Calculations on the monoclinic Ca₃V₂O₈ (201)/tetragonal Cu₂CdSnS₄ (103) interface with r2SCAN+rVV10 with HSE06 band edges yield a valence-band offset (film minus the substrate) of -2.99 eV and a conduction-band offset (film minus the substrate) of 0.94 eV.
Calculations on the cubic BeS (110)/rhombohedral Al₂O₃ (011̄2) interface with r2SCAN+rVV10 with HSE06 band edges yield a valence-band offset (film minus the substrate) of 3.02 eV and a conduction-band offset (film minus the substrate) of -1.10 eV.
Calculations on Fd-3m Ge(110) on P63/m Si3N4(10-10) with r2SCAN+rVV10 with HSE06 band edges yield a valence-band offset (film minus the substrate) of 2.14 eV and a conduction-band offset (film minus the substrate) of -2.98 eV.
Calculations on the cubic CdTe (110)/tetragonal HgCdTe₂ (112) [zincblende (110)] interface, fit 3 with r2SCAN+rVV10 (remark: not checked against measurements) yield a valence-band offset (film minus the substrate) of -0.20 eV and a conduction-band offset (film minus the substrate) of 0.68 eV.
Calculations on the monoclinic BiO₂ (100)/cubic Rb₂Se (110) interface with r2SCAN+rVV10 with HSE06 band edges yield a valence-band offset (film minus the substrate) of -1.86 eV and a conduction-band offset (film minus the substrate) of -2.18 eV.
With r2SCAN+rVV10 with HSE06 band edges, we obtain for the tetragonal TlInSe₂ (100)/monoclinic YTaO₄ (010) interface a valence-band offset (film minus the substrate) of 3.10 eV.
With r2SCAN+rVV10 with HSE06 band edges, we obtain for P63/mmc Al5C3N(0001) on F-43m GaSb(111)A a valence-band offset (film minus the substrate) of -1.57 eV and a conduction-band offset (film minus the substrate) of 0.12 eV.
Calculations on I41/amd LuPO4(110) on C2/c LaNbO4(010) with r2SCAN+rVV10 with HSE06 band edges yield a valence-band offset (film minus the substrate) of -0.19 eV and a conduction-band offset (film minus the substrate) of 2.84 eV.
With r2SCAN+rVV10 with HSE06 band edges, we obtain for the cubic HoNiSb (110)/orthorhombic GeSe (001) interface (remark: 4f levels left out) a valence-band offset (film minus the substrate) of -0.06 eV and a conduction-band offset (film minus the substrate) of -0.98 eV.
Calculations on the tetragonal Cu₂CdGeSe₄ (001)/tetragonal Si₃Ge (110) [diamond structure (100)] interface with r2SCAN+rVV10 with HSE06 band edges yield a valence-band offset (film minus the substrate) of -0.43 eV and a conduction-band offset (film minus the substrate) of -0.43 eV.
With r2SCAN+rVV10 with HSE06 band edges, we obtain for I-42d ZnSnP2(110) on F-43m InP(110) (remark: not checked against measurements) a valence-band offset (film minus the substrate) of 0.05 eV and a conduction-band offset (film minus the substrate) of 0.38 eV.
With r2SCAN+rVV10, we obtain for the cubic ZnSe (110)/cubic InP (110) interface a valence-band offset (film minus the substrate) of -0.37 eV.
With r2SCAN+rVV10 with HSE06 band edges, we obtain for the tetragonal LaCuOSe (102)/cubic SrTiO₃ (100) interface a valence-band offset (film minus the substrate) of 2.18 eV and a conduction-band offset (film minus the substrate) of 1.47 eV.
Calculations on the orthorhombic LiC (011)/cubic InAs (110) interface with r2SCAN+rVV10 with HSE06 band edges yield a valence-band offset (film minus the substrate) of -2.50 eV and a conduction-band offset (film minus the substrate) of 1.85 eV.
With r2SCAN+rVV10 with HSE06 band edges, we obtain for the tetragonal Sm₂O₂Te (101)/monoclinic Ba₃As₁₄ (010) interface (remark: 4f levels left out) a valence-band offset (film minus the substrate) of 0.62 eV and a conduction-band offset (film minus the substrate) of 0.88 eV.
Calculations on the tetragonal ZrO₂ (001)/orthorhombic Rb₂Se₃ (010) interface with r2SCAN+rVV10 with HSE06 band edges yield a valence-band offset (film minus the substrate) of -2.86 eV and a conduction-band offset (film minus the substrate) of 1.29 eV.
With r2SCAN+rVV10 with HSE06 band edges, we obtain for the trigonal Pd₃P₂S₈ (0001)/hexagonal BeO (101̄0) interface a valence-band offset (film minus the substrate) of 1.42 eV and a conduction-band offset (film minus the substrate) of -5.66 eV.
Calculations on Fd-3m Si(100) on I-42d ZnSnP2(100), fit 3 with HSE06 hybrid DFT (remark: this method missed its lab check) yield a valence-band offset (film minus the substrate) of -0.35 eV and a conduction-band offset (film minus the substrate) of -0.94 eV.
With HSE06 hybrid DFT, we obtain for the tetragonal AgAlSe₂ (103)/tetragonal AgGaSe₂ (103) interface, fit 4 (remark: not checked against measurements) a valence-band offset (film minus the substrate) of -0.25 eV and a conduction-band offset (film minus the substrate) of 0.66 eV.
With r2SCAN+rVV10 with HSE06 band edges, we obtain for Fm-3m LiBr(100) on P63mc GaN(11-20) a valence-band offset (film minus the substrate) of -1.31 eV and a conduction-band offset (film minus the substrate) of 1.62 eV.
With r2SCAN+rVV10 with HSE06 band edges, we obtain for the monoclinic Ag₂SiS₃ (101̄)/monoclinic PbTi₃O₇ (001) interface a valence-band offset (film minus the substrate) of 0.21 eV and a conduction-band offset (film minus the substrate) of -0.57 eV.
Calculations on the cubic KF (100)/monoclinic Ga₂Se₃ (010) interface with r2SCAN+rVV10 with HSE06 band edges yield a valence-band offset (film minus the substrate) of -3.56 eV and a conduction-band offset (film minus the substrate) of 2.79 eV.
Calculations on the tetragonal Bi₂O₂Se (103)/cubic CdS (110) interface with r2SCAN+rVV10 with HSE06 band edges yield a valence-band offset (film minus the substrate) of 0.70 eV.
With r2SCAN+rVV10, we obtain for I-42d AgAlSe2(101) on I-42d MgSiAs2(101), fit 2 (remark: this method missed its lab check) a valence-band offset (film minus the substrate) of 0.05 eV and a conduction-band offset (film minus the substrate) of 0.38 eV.
Calculations on the orthorhombic LaBO₃ (101)/orthorhombic Sr₃GeO (010) interface with r2SCAN+rVV10 with HSE06 band edges yield a valence-band offset (film minus the substrate) of -4.87 eV and a conduction-band offset (film minus the substrate) of 1.21 eV.
Calculations on I-42d CuAlTe2(001) on I-42d CdSnAs2(100), fit 2 with r2SCAN+rVV10 with HSE06 band edges (remark: not checked against measurements) yield a valence-band offset (film minus the substrate) of 0.12 eV and a conduction-band offset (film minus the substrate) of 2.04 eV.
Calculations on the orthorhombic MoO₃ (100)/rhombohedral Ba₃V₂O₈ (011̄2) interface with r2SCAN+rVV10 with HSE06 band edges yield a valence-band offset (film minus the substrate) of -1.81 eV and a conduction-band offset (film minus the substrate) of -3.95 eV.
With r2SCAN+rVV10 with HSE06 band edges, we obtain for the rhombohedral MnTiO₃ (011̄2)/orthorhombic FeP₂ (001) interface a valence-band offset (film minus the substrate) of -1.29 eV and a conduction-band offset (film minus the substrate) of 0.45 eV.
With r2SCAN+rVV10 with HSE06 band edges, we obtain for the rhombohedral BaTiO₃ (112̄0)/cubic La₂Zr₂O₇ (110) interface a valence-band offset (film minus the substrate) of -0.11 eV and a conduction-band offset (film minus the substrate) of -1.99 eV.
With r2SCAN+rVV10 with HSE06 band edges, we obtain for I-42d MgGeP2(001) on F-43m AlAs(100), fit 2 (remark: not checked against measurements) a valence-band offset (film minus the substrate) of -0.15 eV and a conduction-band offset (film minus the substrate) of -0.04 eV.
Calculations on the cubic MgTe₂ (100)/tetragonal Cu₂HgSiTe₄ (110) interface with r2SCAN+rVV10 with HSE06 band edges yield a valence-band offset (film minus the substrate) of -0.40 eV and a conduction-band offset (film minus the substrate) of 0.65 eV.
With r2SCAN+rVV10 with HSE06 band edges, we obtain for the tetragonal BaS₃ (001)/cubic RbH (100) interface a valence-band offset (film minus the substrate) of -1.76 eV and a conduction-band offset (film minus the substrate) of -3.21 eV.